DFT results

Task: estimate the PBEsol on HSE06 geometries result for Sn on In's site next to a vacancy of P in zinc-blende InP (F-43m) (charge +1, spin 1/2, about Cs symmetry, nucleus: P with 4 In at 2.55 to 2.58 Å, 2.55 Å from the atom with the most spin, mean of 2 alike) (remark: this charge is never the stable one; the isotropic part lacks core polarization; in a test radical the isotropic part was over 25% off the all-electron value).
Answer: isotropic hfcc a(³¹P) 79.6 MHz and b(³¹P) (A∥ = a + 2b) 14.1 MHz

Task: estimate the BEEF-vdW on rev-vdW-DF2 geometries result for an ordered monolayer of the carboxylic acid C13H26O2 (R-COOH → RCOO* + ½ H2, R = dodecyl) on bare Pt(111) surface (molecules packed at 4.28 per nm², 2 to a cell) (remark: this kind of calculation missed its lab check; such changes were mostly too negative).
Answer: coating-induced work function change -1.91 eV

Q: What does r2SCAN+rVV10 give for the band of the bend of NH bonded to two Si (mixed with the antisymmetric Si-N stretch of NH bonded to two Si; the higher in wavenumber of 2 such; 2 modes per cell) at the reacting site after the step Mo(CO)6 → Mo(CO)5* + CO on β-Si3N4(0001) with 6.0 NH2 and 6.0 NH per nm² (1.5 nm² cell) (remark: the product may have lower forms)?
A: The band composition (share of the assigned motion) is 79 %.

Q: What does DD-PBE0 on HSE06 geometries give for C at the O position next to a Cu interstitial defect in alpha-aluminum oxide (charge 0, spin 1/2, about C1 symmetry, nucleus: Al with 5 O at 1.87 to 2.04 Å and 1 C at 1.97 Å, 3.55 Å from the atom with the most spin) (remark: the isotropic part lacks core polarization)?
A: The ²⁷Al Fermi contact coupling A<sub>iso</sub> is 42.0 MHz and the ²⁷Al anisotropic hyperfine constant b (A∥ = a + 2b) is 3.89 MHz.